Calculated properties

surface reaction SiHCl3_ad → SiHCl2_ad + Cl_ad on Si-terminated MoSi2(112) (tetragonal phase) in the presence of 19.4 coadsorbed Mo per nm², surface cell area 1.24 nm² by r2SCAN+rVV10//rev-vdW-DF2 (remark: the same calculation in rev-vdW-DF2 missed its lab check on clean surfaces' barriers; an adsorbed state may be short-lived; it may split as it lands; no saddle was found on the path; further bonds break past the saddle) => energy of the proposed path's top above the adsorbed reactant 0.22 eV
monoclinic P21/c ZrO2 co-doped with Ca (6.25%) and Nb (12.5%) on the cation sublattice, relaxed lattice parameters and positions (zero stress), one Zr26Nb4Ca2O64 SQS, no configurational averaging by r2SCAN+rVV10 => effective coordination number of O 3.3, mean bond length of O 2.128 Å
clean Ru(0001), band of the symmetric Ru-C stretch of CH2 bonded to C and three Ru (mixed with the skeletal bend at Ru bonded to C and 9 Ru; 2 modes per cell) at the reacting site after the step ZnEt* → Zn* + Et* (earlier: ZnEt2 dissociates at its bond to Et), cell area 1.0 nm² by GGA-PBEsol (remark: not checked against measurements; the product may have lower forms) => infrared intensity (per cell, field normal to the surface) 0.2 km/mol
α-cristobalite SiO2(101) with 4.9 Si-CH3 per nm², etch step (*O)3Si(CH3) + HF(g) + H2O(g) → (*O)2SiF(CH3) + *OH + H2O(g) (HF breaking the Si-O back bond, with H2O as the proton's relay), 1.63 nm² cell by HSE06-D3(BJ)//r2SCAN+rVV10 with a CCSD(T) cluster correction (remark: not checked against measurements; a better way to the gas may need less) => desorption energy of the gaseous product 0.14 eV
cubic Y2O3 in Ia-3, Ge on Y's site next to Hf on Y's site, charge -1, spin 1/2, on the Y site with 6 O at a mean 2.28 Å and the Y site with 6 O at a mean 2.28 Å, about C1 symmetry, nucleus: Hf with 6 O at 1.97 to 2.22 Å, part of the defect, 3.86 Å from the atom with the most spin by HSE06 hybrid DFT => net spin on the atom (in its Voronoi cell) -0.001 electrons, net d spin on the atom (in its PAW sphere) -0.001 electrons
N vacancy near the interface of SiO2 deposited on the polar faces of Al0.25Ga0.75N, 5.9 Å into the Al0.25Ga0.75N from interface 2, the N face, (000-1), of Al0.25Ga0.75N against SiO2, total charge +2, reaction: H in the N vacancy → the vacancy + H on a nearby anion by HISS (remark: one path at one site in one model; the products have a lower arrangement; not checked against measurements) => reverse barrier 0.92 eV, reaction energy (final less initial state) 1.74 eV
glassy InGaZnO4, O atom (neighbours Ga at 1.85 Å (which has 4 O), In at 2.12 Å (5 O), In at 2.14 Å (5 O); 3.62 Å from the defect) at an O vacancy with one H 2.4 Å away (charge -1; as H on metal; the missing O was bonded to 3 In and 1 Ga; the metals nearest to the vacant site are Ga at 1.4 Å, In at 1.9 Å, In at 2.1 Å, In at 2.5 Å and Ga at 3.4 Å) by r2SCAN meta-GGA (remark: not checked against measurements; a learned potential made the glass; it may ionize in a larger cell; metals trap two of the electrons, and in HSE06 such forms are almost never as stable as charge +1; without the cell's charged background, about 0.2 eV higher per unit of positive charge; with the core hole its sign may differ) => initial-state O 1s binding-energy shift (relative to its element's mean in the defect-free film) -0.11 eV, initial-state O 1s binding-energy shift (relative to the same atom without the defect) -0.56 eV
zincblende Al0.75Sc0.25N with 4.17% of the anion sites occupied by As, relaxed lattice parameters and positions (zero stress), one Al36Sc12N46As2 SQS, no configurational averaging by DFT-LDA (remark: not checked against measurements) => lattice constant a 4.506 Å
Si in Fd-3m, interstitial Fe at the Frank partial of vacancy type, Burgers vector 1/3⟨111⟩, line along ⟨110⟩, fault plane (111), core structure: 5/7 ring, with every atom fourfold, one defect per 15.4 Å of line by HSE06 on r2SCAN geometries (remark: the same calculation in r2SCAN missed its lab check) => binding energy to the dislocation (positive if they attract, charge +1) 0.43 eV, binding energy to the dislocation (positive if they attract, charge 0) 0.60 eV
the fcc Ir(111) / Ir2Si-terminated MnP-type IrSi(101) junction, listed from the bottom up, matched at 12:3 surface cells, strained by up to 1.8%, close-packed rows parallel by GGA-PBEsol (remark: the same calculation in r2SCAN missed its lab check; an idealized interface) => work of adhesion (between the lower Ir and the upper IrSi) 4.03 J/m²
hafnium silicate (HfSiO4) in I4_1/amd, (La_Hf–H_i) defect complex, q = +1, S = 1/2, approximately C1 symmetry by HSE06 hybrid DFT (remark: the defect's images may have set the spin's place) => net spin on all the H atoms 0.00 electrons, net spin on all the Hf atoms -0.02 electrons, net spin on all the La atoms 0.00 electrons, net spin on all the O atoms 1.03 electrons, net spin on all the Si atoms -0.01 electrons
(2×1)-reconstructed Si0.5Ge0.5(100) surface with every dimer atom capped by a single Cl, one impact of a neutral 35 eV Ar atom, incidence normal to the surface, impact site 0.1 Å from the uppermost Si atom, passing 0.64 Å from Cl sitting 1.9 Å above the top and 0.10 Å from Si sitting at the top, target at 0 K by r2SCAN molecular dynamics (remark: the slab is thin for this impact; one trajectory, not a mean) => kinetic energy of the atoms that stay (at the run's end, after 464 fs) 7.92 eV, gain in potential energy (at the run's end, after 464 fs) 12.56 eV, energy carried off by the damping that stands for the surrounding solid (at the run's end, after 464 fs) 12.86 eV